First-principles data

the TiAl$_{3}$(100) surface in I4/mmm (D022, 1×1 relaxed slab of 15.3 Å, cleavage between layers separated by 1.91 Å, both surfaces terminated by Ti and Al, Al site lying 1.92 Å under the outermost atom) was studied in r²SCAN (remark: r2SCAN probably overstates the clean faces' magnetism), where its z − z$_{bulk}$ (z along the outward surface normal) equals 0.03 Å, its magnitude of the lateral shift from the unrelaxed bulk position equals 0.00 Å, its q$_{Bader}$ equals -0.27 e and its shortest Al-Ti interatomic distance equals 2.69 Å.

Within r²SCAN, an oxygen atom occupying a carbon lattice site in 4H-SiC (4H polytype, charge +1, Cs symmetry, atom: the defect's O, with 3 Si as neighbours) is found to have a highest single-atom vibrational wavenumber with all other atoms frozen of 474 cm⁻¹, a second-highest vibrational wavenumber from the single-atom partial Hessian (all other atoms frozen) of 470 cm⁻¹ and a single-atom vibrational frequency in the softest direction with all other atoms frozen of 324 cm⁻¹.

a single tin atom on the (111) face of iridium was studied in r2SCAN+rVV10 (remark: this method missed its lab check on barriers), where its minimum activation energy for surface diffusion by hopping equals 0.137 eV.

a-Ga-Zn-O (Ga:Zn = 5:1) containing an Cl_i defect (charge -1, as a chloride ion, with Cl bonded to Zn at 2.24 Å, Zn at 2.45 Å) was studied in r²SCAN (remark: a learned potential made the glass), where its highest harmonic wavenumber of the defect with the host atoms frozen equals 270 cm⁻¹ and its AIM charge q(Cl) of that atom equals -0.64 e.

the reaction MoCp(CO)2(NO)* → Mo(cyclo[CCHCHCHCH])(CO)2(NO)* + H* on Mo(321) precovered with 10.8 NH per nm² (periodic surface cell of 1.67 square nanometres) was studied in rev-vdW-DF2 (remark: the barrier may be far too high, as the path may not begin at the reactant's lowest pose), where its C-H separation at the saddle point for the dissociating bond equals 1.33 Å, its magnitude of the imaginary frequency at the transition state in the rigid-slab approximation equals 783 cm⁻¹, its net atomic Bader charges summed over the adsorbate in the transition state equals -1.55 e and its ZPE difference between transition state and initial state equals -0.17 eV.

Within HSE06 ΔSCF on r2SCAN+rVV10 geometries, a C atom (in C4F3; bonded to 2 C and F) of reacted hexafluorobutadiene (split into 3 × F (on La) and C4F3 (on La and O)) on bare hexagonal La2O3(0001) (coverage 0.83 per nm²) (remark: its lab check passed, but had no case like this; other products may be lower; a little less sure, as it converged slowly) is found to have an E$_{B}$(C 1s) (adsorbate-free surface E$_{vac}$ = 0, calibrated to one experimental line) of 292.51 eV.

a bilayer of GaSe-type GaInS2 (S-In-Ga-S from the bottom) on ZrS2 in AbC AbbA stacking (registry given bottom first, anions in caps, strained to a shared lattice constant a) was studied in HSE06 on r2SCAN+rVV10 geometries (remark: not checked against measurements), where its VB maximum position w.r.t. the vacuum above the slab (at 0.24 of the Γ→K segment) equals -6.552 eV, its proportion of the valence-band-edge state localised in layer 1 from the bottom equals 26 %, its proportion of the valence-band-edge state localised in layer 2 from the bottom equals 74 %, its E$_{CBM}$(M) − E$_{vac}$ (top side) equals -4.649 eV, its proportion of the conduction-band-edge state localised in layer 1 from the bottom equals 99 % and its proportion of the conduction-band-edge state localised in layer 2 from the bottom equals 1 %.

SiH(GeH$_{3}$)$_{2}$–OH + H$_{3}$O⁺(aq) (Si–O acid hydrolysis, SiGe cluster model) (microsolvated by 3 extra waters, 1 mol/L etchant, associative route) was studied in PBE0-D3(BJ)/SMD//B3LYP-D4 (remark: this method missed its lab check; the change with temperature is unreliable; probably too high, as the hydronium must stay beside the bond), where its base-10 logarithm of the per-bond Eyring rate in s⁻¹ at 80 °C and an etchant concentration of 1 mol L⁻¹ equals 3.0 and its base-10 logarithm of the per-bond Eyring rate in s⁻¹ at 160 °C and an etchant concentration of 1 mol L⁻¹ equals 3.1.